We ran MS1 on GaSb (Pa-3) (+0.8% biaxial strain in the (111) plane) and found that its D(E) averaged from about 0.4 eV below to about 0.4 eV above EF is 0.178 states/eV per atom.

We ran PET-OMAD-S (machine-learned potential) on Mg3SnSe2Te2 (P4/mmm) and found that its cell volume per atom is 24.7 Å³ per atom.

We ran LDA (VWN) on L10 TiAl (+4.5% shear strain between [110] and [001]) and found that its D(E) averaged from about 0.2 eV below to about 0.2 eV above EF is 0.942 states/eV per atom and its average Fermi velocity is 3.573 10⁵ m/s.

When LaNa2BiS4 (P-1) is calculated with r²SCAN, the lattice constant a is 8.198 Å, the b is 8.257 Å, the c is 9.177 Å, the D_calc is 4.404 g/cm³, the average nearest-neighbour interatomic distance is 2.860 Å and the minimum distance from Na to its nearest neighbors is 2.900 Å.

We ran vdW-DF2 on orthorhombic Sc3RhGaAl2SnGe (Ima2) (remark: doubtful: it includes the strain energy of another functional's geometry) and found that its formation enthalpy is -0.58 eV/atom.

When Ag2AuIn4 (C2/m) (on the lattice of Pd2AuIn4) is calculated with r²SCAN, the D(E) averaged from about 0.2 eV below to about 0.2 eV above EF is 0.332 states/eV per atom.

We ran HSE on orthorhombic Ba2HfZrF12 (C222) (+1.5% biaxial strain in the (100) plane) and found that its longest center-to-vertex distance in the Zr coordination polyhedron is 2.228 Å and its εzz (z normal to the (100) plane) is -0.636 %.

We ran r2SCAN+rVV10 on tetragonal BaSrCo4C4 (I422) and found that its cell volume per atom is 16.4 Å³ per atom.

We ran GGA-PBEsol on rhombohedral CsInCl3 (R-3) and found that its D_calc is 3.681 g/cm³, its average nearest-neighbour interatomic distance is 2.777 Å, its lattice constant a is 7.763 Å, its c is 18.37 Å and its ⟨dNN⟩ (Cl site, 2-fold coordination) is 2.735 Å.

We ran MACE-MPA-0+D3(BJ) (machine-learned potential) on triclinic C7H8O2Te (P-1) (remark: doubtful: it relaxed to a cell whose proportions differ from the given one's by over 8%; without LO-TO splitting) and found that its highest-frequency Γ mode without LO–TO splitting is 3163 cm⁻¹.

We ran MACE-MPA-0 (machine-learned potential) on monoclinic Sc3SiCP2N (Pm) (remark: without LO-TO splitting) and found that its highest-frequency Γ mode without LO–TO splitting is 549 cm⁻¹.

We ran RPA@r2SCAN on NiAs-type MgTe (P63/mmc) and found that its formation enthalpy is -1.07 eV/atom. Measurements on MgTe (phase not stated) find a formation enthalpy of -50 kcal/mol (298 K).